Computed values

r2SCAN predicts that Al1 Pd8 (I4/mmm) has a density of states within about 0.4 eV of the Fermi level of 0.979 states/eV per atom.
r2SCAN predicts that Cd substituting for Pd (site 3 of 5) in Zr3Pd12In (P4/mmm) (1 in 24) (remark: doubtful: the average over energy may be far from the value at the Fermi level itself, and can even change the other way) has a density of states within about 0.4 eV of the Fermi level of 0.350 states/eV per atom.
HSE06 gives SrNi2Ga9 (P6/mmm) a density of states within about 0.4 eV of the Fermi level of 0.276 states/eV per atom.
r2SCAN+D3(BJ) gives Nb1 S3 Te1 W1 (Pm) a density of states within about 0.4 eV of the Fermi level of 0.420 states/eV per atom.
HSE06 gives an arsenic dopant on a phosphorus site (next to 2 Hf and 4 Zr) in Hf1 P4 Zr3 (Pm3̄m) (on 1 of 16 sublattice sites) a density of states within about 0.4 eV of the Fermi level of 0.367 states/eV per atom.
N12 gives a cadmium dopant on an indium site (site 3 of 3) in Ca2 Ga1 In8 (Cmmm) (on 1 of 24 sublattice sites) a density of states within about 0.4 eV of the Fermi level of 0.472 states/eV per atom.
r2SCAN gives a neutral missing tungsten atom in Ge1 Nb1 Si3 W1 (P4mm) (periodic cell with 24 atoms) a density of states within about 0.4 eV of the Fermi level of 0.296 states/eV per atom.
r2SCAN+SOC gives a neutral missing calcium atom in Ca1 Ir3 Ti2 (P4/mmm) (periodic cell with 54 atoms) a density of states within about 0.4 eV of the Fermi level of 0.500 states/eV per atom.
r2SCAN+SOC gives LaAg8Cu4 (C2/m) a density of states within about 0.4 eV of the Fermi level of 0.343 states/eV per atom.
r2SCAN gives Ag1 Au1 Pd2 Sn4 (P3̄m1) a density of states within about 0.4 eV of the Fermi level of 0.384 states/eV per atom.
HSE06 predicts that a neutral missing zinc atom in Ca1 Ni1 Sr1 Zn1 (R3m) (periodic cell with 28 atoms) has a density of states within about 0.4 eV of the Fermi level of 0.523 states/eV per atom.
r2SCAN+SOC predicts that Pd substituting for Ir in IrRhZnGa (F-43m) (12.5% Pd) has a density of states within about 0.4 eV of the Fermi level of 0.261 states/eV per atom.
r2SCAN+rVV10 gives MoCo5 (R-3c) a density of states within about 0.4 eV of the Fermi level of 0.955 states/eV per atom, a spin polarisation near the Fermi level of -48.40 % and a largest spin moment on one atom of 1.699 μB.
HSE06 gives In3 N2 P1 (Cmc2₁) a density of states within about 0.4 eV of the Fermi level of 0.041 states/eV per atom.
r2SCAN+SOC predicts that Lu substituting for Sc (next to 4 Cu, 7 Ga and 4 Sc) in Sc3Cu2Ga3 (Cmcm) (1 in 18) has a density of states within about 0.4 eV of the Fermi level of 0.558 states/eV per atom.
TM gives a cadmium dopant on a palladium site (site 3 of 3) in Fe1 Pd3 (C2/m) (on 1 of 24 sublattice sites) a density of states within about 0.4 eV of the Fermi level of 0.794 states/eV per atom, a spin polarisation near the Fermi level of -45.97 %, a net spin moment of the cell of 33.36 μB and a largest spin moment on one atom of 3.335 μB.
optB88-vdW gives Ga6 Sr1 (P4/mmm) a density of states within about 0.4 eV of the Fermi level of 0.307 states/eV per atom.
BLYP predicts that RuO2 (Pa-3) has a density of states within about 0.4 eV of the Fermi level of 0.553 states/eV per atom.
PBEsol predicts that a neutral missing copper atom (next to 5 Ag and 7 Cu) in Ag3 Cu4 (P1) (periodic cell with 35 atoms) has a density of states within about 0.4 eV of the Fermi level of 0.296 states/eV per atom.
HSE06 gives a gold dopant on a zinc site in Cu3 Mg2 Zn1 (P6₃/mmc) (on 1 of 6 sublattice sites) a density of states within about 0.4 eV of the Fermi level of 0.305 states/eV per atom.
PBEsol predicts that Hf1 N4 Ti3 (I4/mmm) has a density of states within about 0.4 eV of the Fermi level of 0.421 states/eV per atom.
WC gives L12 Ag₃In a density of states within about 0.4 eV of the Fermi level of 0.292 states/eV per atom.
HSE06 predicts that a platinum dopant on a palladium site in In7 Pd3 (Im3̄m) (on 1 of 12 sublattice sites) has a density of states within about 0.4 eV of the Fermi level of 0.189 states/eV per atom.
HISS gives an iron dopant on a nickel site (next to 8 Al and 6 Ni) in Al4 Ni3 Ru1 (P4/mmm) (on 1 of 12 sublattice sites) a density of states within about 0.4 eV of the Fermi level of 0.229 states/eV per atom, a spin polarisation near the Fermi level of -2.07 %, a net spin moment of the cell of 0.193 μB and a largest spin moment on one atom of 1.849 μB.
HSE06 gives an antimony dopant on a tantalum site in C5 Nb1 Si3 Ta1 (P3m1) (on 1 of 4 sublattice sites) a density of states within about 0.4 eV of the Fermi level of 0.187 states/eV per atom.
PBEsol predicts that a nitrogen dopant on a carbon site (site 3 of 4) in C7 Ta5 V2 (R3̄m) (doped with 4.76% nitrogen) has a density of states within about 0.4 eV of the Fermi level of 0.391 states/eV per atom.
r2SCAN predicts that Au4 Mg1 Si3 Sr2 (P4̄m2) has a density of states within about 0.4 eV of the Fermi level of 0.365 states/eV per atom.
r2SCAN predicts that a neutral copper antisite on the yttrium site in Cu4 Mg1 Y1 (F4̄3m) (periodic cell with 24 atoms) has a density of states within about 0.4 eV of the Fermi level of 0.454 states/eV per atom.
OFR2 gives B12 Ba1 Y1 (Fm3̄m) a density of states within about 0.4 eV of the Fermi level of 0.073 states/eV per atom.
HISS predicts that Co2 Hf2 In5 Zr2 (P2/m) has a density of states within about 0.4 eV of the Fermi level of 0.339 states/eV per atom.
LDA predicts that S8 Sn1 Ta1 V2 (P2/m) has a density of states within about 0.4 eV of the Fermi level of 0.576 states/eV per atom, a spin polarisation near the Fermi level of 20.90 % and a largest spin moment on one atom of 0.828 μB.
HSE06 gives a neutral missing arsenic atom in As2 Co1 Zr6 (P31m) (periodic cell with 27 atoms) a density of states within about 0.4 eV of the Fermi level of 0.700 states/eV per atom.